r2SCAN+rVV10 gives rhombohedral CaSn<sub>2</sub>Sb<sub>2</sub> (space group R-3m, No. 166) a D<sub>calc</sub> of 5.69 g/cm3, an E<sub>hull</sub> (compound itself excluded from the hull) of -11 meV per atom, an energy of cohesion of 3.41 eV/atom and a density of states at the Fermi energy of 0.06 per eV per atom.